Calculated properties

## sinoite (Si₂N₂O), Cr substitutional on Si, charge 0, spin 1, about C1 symmetry, nucleus: Cr with 1 O at 1.73 Å and 3 N at 1.82 to 1.84 Å, part of the defect and with the most spin
r2SCAN on HSE06 geometries results
net spin on the atom (in its Voronoi cell): 1.853 electrons

## 4H-SiC, Pt substitutional on Si, 4H polytype, charge 0, spin 1, on the hexagonal site of Si, about Cs symmetry, nucleus: C with 4 Si at 1.88 to 1.89 Å, 4.76 Å from the atom with the most spin, mean of 4 alike
r2SCAN on HSE06 geometries results
remark: the ground state is unsure
net spin on the atom (in its Voronoi cell): 0.022 electrons

## alpha-quartz SiO2 (P3221), Sn on Si's site next to Zr on Si's site, charge +1, spin 1/2, about C1 symmetry, nucleus: Sn with 4 O at 1.90 to 2.01 Å, part of the defect, 2.01 Å from the atom with the most spin
PBEsol on HSE06 geometries results
net spin on the atom (in its Voronoi cell): -0.008 electrons

## GaN, Cd–P complex (Cd_Ga–P_N), charge 0, spin 1/2, about Cs symmetry, nucleus: P with 3 Ga at 2.22 to 2.23 Å and 1 Cd at 2.42 Å, part of the defect and with the most spin
r2SCAN on HSE06 geometries results
net spin on the atom (in its Voronoi cell): 0.453 electrons

## zinc-blende SiGe (F-43m), Co on Si's site, an ordered alloy, charge -2, spin 3/2, about Td symmetry, nucleus: Ge with 4 Si at 2.39 to 2.41 Å, 6.05 Å from the atom with the most spin, mean of 12 alike
PBEsol on HSE06 geometries results
net spin on the atom (in its Voronoi cell): 0.017 electrons

## m-HfO₂, S–Ti complex (S_O–Ti_Hf), charge +1, spin 1/2, on the O site with 3 Hf at a mean 2.08 Å, about C1 symmetry, nucleus: Hf with 6 O at 2.03 to 2.21 Å and 1 S at 2.87 Å, 2.87 Å from the atom with the most spin
HSE06 results
remark: this charge is never the stable one
net spin on the atom (in its Voronoi cell): 0.036 electrons
net p spin on the atom (in its PAW sphere): 0.002 electrons
net d spin on the atom (in its PAW sphere): 0.016 electrons

## InP, Se–vacancy complex (Se_P–V_P), charge +1, spin 1/2, about C1 symmetry, nucleus: In with 4 P at 2.55 to 2.57 Å, 8.4 Å from the atom with the most spin
PBEsol on HSE06 geometries results
remark: this charge is never the stable one
net spin on the atom (in its Voronoi cell): 0.017 electrons

## Si, Pt–S complex (Pt_Si–S_Si), charge -1, spin 1/2, about Cs symmetry, nucleus: Si with 1 Pt at 2.35 Å and 3 Si at 2.35 to 2.37 Å, 2.35 Å from the atom with the most spin, mean of 2 alike
PBEsol on HSE06 geometries results
remark: this charge is never the stable one
net spin on the atom (in its Voronoi cell): 0.101 electrons